According to DFT (r2SCAN), Al3Cd5 (P4/mmm) (with the lattice vectors of Ag5Al3) has an average nearest-neighbour interatomic distance of 2.767 Å and an average distance from the Cd site to its first coordination shell of 2.953 Å.
At the hybrid DFT (HSE06) level, SrCl2 (P42/mnm) (on the lattice of CaCl2) shows an average nearest-neighbour interatomic distance of 2.738 Å and an average Sr-site bond length (6 nearest neighbors) of 2.759 Å.
At the DFT (r2SCAN) level, ZnAgSbO4 (I-4) (with the lattice vectors of AgZnAsO4) shows an average nearest-neighbour interatomic distance of 1.943 Å and an average Sb-site bond length (4 nearest neighbors) of 1.875 Å.
At the DFT (r2SCAN) level, Al2GaPAs2 (P3m1) (biaxially strained by +2.4% in the (0001) plane, cell otherwise fixed) shows an average nearest-neighbour interatomic distance of 2.443 Å, a distance from phosphorus to the closest atom in its first coordination shell of 2.391 Å and a maximum distance from P to its first-shell neighbors of 2.453 Å.
At the DFT (r2SCAN) level, InSbF6 (C2/m) (+2.25% [100]/[010] shear strain) shows an average nearest-neighbour interatomic distance of 2.098 Å, a distance from antimony to the closest atom in its first coordination shell of 2.190 Å and a maximum distance from Sb to its first-shell neighbors of 2.202 Å.
According to DFT (r2SCAN), CaGaH5 (P21) (+3% biaxial strain in the (001) plane) (remark: doubtful) has an average nearest-neighbour interatomic distance of 1.809 Å and a distance from hydrogen to the closest atom in its first coordination shell of 1.562 Å.
At the hybrid DFT (HSE06) level, SnCaC4N4S4 (C2) (with the lattice vectors of CaPbC4N4S4) shows an average nearest-neighbour interatomic distance of 1.494 Å.
According to DFT-PBEsol, magnesium metasilicate (R-3) (with the lattice vectors of MgGeO3) has an average nearest-neighbour interatomic distance of 1.881 Å and an average Si-site bond length (6 nearest neighbors) of 1.854 Å.